compound	space group	experiment	functional	ΔHf [eV atom⁻¹]
O5 S1 Ti1	Cmcm	O5 S1 Ti1 (phase not stated): formation enthalpy -1637 kJ/mol (298 K)	r2SCAN+D3	-2.23
BaMg2Cu2	I4/mmm	-	r²SCAN	-0.01
Ca1 H1 P1 Zn1	P3m1	-	r²SCAN	-0.81
La3YC6	R3c	-	r²SCAN	-0.30
Al1 O8 Ta1 Th2	P2	-	r²SCAN	-3.63
Y3S2	P-3m1	-	r²SCAN	-1.79
Ac1 Ca1 Sb1	I4/mmm	-	GGA-PBEsol	-0.89
Hg1 Pb1 Pd3 Tl1	P-6m2	-	r²SCAN	-0.24
Co1 F2	Fm-3m	Co1 F2 (P42/mnm): formation enthalpy -671.5 kJ/mol (298.15 K)	HSE	-2.45
O2 Pd1	R-3m	-	GGA-PBE	-0.36
NaRhH3	P63/mmc	-	r²SCAN	-0.27
Ag1 Al1 Ge1	Ima2	-	r²SCAN	0.25
B2 H2 Li1 Ti2	R-3m	-	GGA-PBEsol	-0.66
Mg1 Na2 Se4 Si1	I-42m	-	r2SCAN+rVV10	-1.11
Pt1 Rb1 Se2 Tl4	P4/mmm	-	GGA-PBEsol	-0.34
Na2 Se4 Ti1 Zn1	I-4	-	r2SCAN+rVV10	-1.13